Computed values

formula	case	method	remark	result
hexafluoroacetylacetone (enol) adsorbed on amorphous Al2O3 with 7.2 OH per nm²	coverage 0.90 per nm², intact	RPBE-D3//r2SCAN+rVV10	not checked against measurements; one small patch, and a learned potential made the glass; the surface is metastable, as it has a lower form	adsorption energy E_ads (negative = exothermic) -1.04 eV
Hf(MeCp)2Me(OMe) adsorbed on amorphous SiO2 with 4.1 F per nm²	coverage 0.69 per nm², intact	rev-vdW-DF2//r2SCAN+rVV10	not checked against measurements; partly dissociated, with a bond stretched by over 18%; one small patch, and a learned potential made the glass; the surface is metastable, as it has a lower form	adsorption energy E_ads (negative = exothermic) -0.62 eV
iPrOH adsorbed on Ge(100)-(2×1), with one H on each dimer atom	coverage 0.78 per nm², intact	r2SCAN+rVV10	not checked against measurements	adsorption energy E_ads (negative = exothermic) -0.37 eV
CH₃CH(CH₃)NCHCH₃ on the Al/Ni-terminated (110) surface of NiAl	-	optB88-vdW//rev-vdW-DF2	the same calculation in rev-vdW-DF2 missed its lab check	E_ads (negative if bound) -1.10 eV; ΔE_form with CH₄, NH₃ and H₂ gases as the energy reference 3.37 eV
atomic H adsorbed on GaAs(110), with one OH on each top Ga and one H on each top As	coverage 0.74 per nm²	HSE06-D3//r2SCAN+rVV10	not checked against measurements; the surface is metastable, as it has a lower form; at best metastable, as a reacted form is lower in r2SCAN+rVV10; a bond of the surface opens	adsorption energy E_ads (negative = exothermic) -0.56 eV; adsorption energy per half H₂ molecule consumed, free H₂ as reference 1.71 eV
freestanding MoS₂ monolayer with adsorbed CH₂	coverage 0.72 per nm², intact	HSE06-D3//r2SCAN+rVV10	not checked against measurements	adsorption energy E_ads (negative = exothermic) -1.96 eV
CH2CHCHCHCCH adsorbed on Al-terminated θ-CuAl2(001)	-	r2SCAN+rVV10//rev-vdW-DF2	the same calculation in rev-vdW-DF2 missed its lab check	E_ads (negative if bound) -3.60 eV; formation energy relative to CH₄(g) and H₂(g) 6.69 eV
SiBrCl₃ adsorbed on C49 TiSi₂(021) with Si termination (a < c < b setting)	-	optB88-vdW//rev-vdW-DF2	the same calculation in rev-vdW-DF2 missed its lab check	E_ads (negative if bound) -0.49 eV; formation energy relative to HCl(g), SiH₄(g), HBr(g) and H₂(g) -3.70 eV
(CH₃)₃CNH₂ adsorbed on the Mo (321) facet	-	optB88-vdW//rev-vdW-DF2	the same calculation in rev-vdW-DF2 missed its lab check	E_ads (negative if bound) -1.59 eV; ΔE_form with CH₄, NH₃ and H₂ gases as the energy reference 1.01 eV
SiH2(NHtBu)2 adsorbed on a free sheet of graphene	coverage 0.77 per nm², intact	rev-vdW-DF2//r2SCAN+rVV10	not checked against measurements	adsorption energy E_ads (negative = exothermic) -0.65 eV
SiH₄ adsorbed on the Rh(111) surface with 1.9 preadsorbed acetylacetonate ligands per nm²	1.57 nm² cell, acac: acetylacetonate	optB88-vdW//rev-vdW-DF2	the same calculation in rev-vdW-DF2 missed its lab check on clean surfaces; an adsorbed state may be short-lived; it may split as it lands	E_ads (negative if bound) -0.48 eV
tricarbonyl(1,3-cyclohexadiene)ruthenium adsorbed on bare Cu2O(111)	coverage 0.81 per nm², intact	r2SCAN+rVV10	not checked against measurements; a bond of the surface opens	adsorption energy E_ads (negative = exothermic) -1.74 eV
H₂O₂ on hydroxyl-covered monoclinic HfO₂ (1̄11) with μ1-OH, bridging OH and H₂O densities of 2.3, 2.3 and 2.3 nm⁻², respectively	coverage 0.76 per nm², intact	rev-vdW-DF2//r2SCAN+rVV10	not checked against measurements	adsorption energy E_ads (negative = exothermic) -1.25 eV
SiH3(NMe2) adsorbed on Si(100)-(2×1), with one OH and one H on each dimer, and every OH on the same side of the row	coverage 0.85 per nm², intact	r2SCAN+rVV10	not checked against measurements	adsorption energy E_ads (negative = exothermic) -0.62 eV
MeOH adsorbed on amorphous Si3N4 with 4.3 NH2 and 4.3 NH per nm²	coverage 0.86 per nm², intact	r2SCAN+rVV10	not checked against measurements; one small patch, and a learned potential made the glass; the surface is metastable, as it has a lower form	adsorption energy E_ads (negative = exothermic) -0.78 eV
IrF₃ on the Al/Ir-terminated (110) surface of IrAl	-	r2SCAN+rVV10//rev-vdW-DF2	the same calculation in rev-vdW-DF2 missed its lab check	E_ads (negative if bound) -5.52 eV; E_form (ref. Ir(s), HF(g), H₂(g)) -0.04 eV
WCl5 adsorbed on 4H-SiC(0001), with one H on each top Si atom	coverage 1.02 per nm², intact	rev-vdW-DF2//r2SCAN+rVV10	not checked against measurements	adsorption energy E_ads (negative = exothermic) -0.34 eV
CH₃ adsorbed on the Cu (111) facet	-	rev-vdW-DF2	this method missed its lab check	E_ads (negative if bound) -1.63 eV; formation energy relative to CH₄(g) and H₂(g) 0.83 eV
Hf(NMe2)4 adsorbed on Ru(0001), with a quarter layer of O in hcp hollows (2×2)	coverage 0.99 per nm², intact	RPA@PBEsol//r2SCAN+rVV10	not checked against measurements	adsorption energy E_ads (negative = exothermic) -2.83 eV
BMe3 adsorbed on bare Ir(111)	coverage 0.98 per nm², intact	rev-vdW-DF2	the same calculation in r2SCAN+rVV10 missed its lab check; at best metastable, as a reacted form is lower in r2SCAN+rVV10	adsorption energy E_ads (negative = exothermic) -0.32 eV
Ni(dmap)2 adsorbed on Ni-terminated δ-Ni2Si(100) (axes b < a < c) precovered with 5.1 I per nm²	1.57 nm² cell, dmap: 1-dimethylamino-2-propoxide	rev-vdW-DF2	this method missed its lab check on clean surfaces	E_ads (negative if bound) -1.14 eV
Sn(NMe2)4 adsorbed on Si0.5Ge0.5(100)-(2×1), with one H on each dimer atom	coverage 0.82 per nm², intact	rev-vdW-DF2//r2SCAN+rVV10	not checked against measurements; one random arrangement of the alloy; at best metastable, as a reacted form is lower in r2SCAN+rVV10	adsorption energy E_ads (negative = exothermic) -0.61 eV
CH2NH adsorbed on Si-terminated tetragonal WSi2(112)	-	r2SCAN+rVV10//rev-vdW-DF2	the same calculation in rev-vdW-DF2 missed its lab check	E_ads (negative if bound) -2.08 eV; ΔE_form with CH₄, NH₃ and H₂ gases as the energy reference 0.61 eV
SiH₂I₂ on the Ni/Si-terminated (111) surface of NiSi	-	r2SCAN+rVV10//rev-vdW-DF2	the same calculation in rev-vdW-DF2 missed its lab check; some starts fell apart, so it may be short-lived	E_ads (negative if bound) -0.73 eV; ΔE_form with HI, SiH₄ and H₂ gases as the energy reference -2.13 eV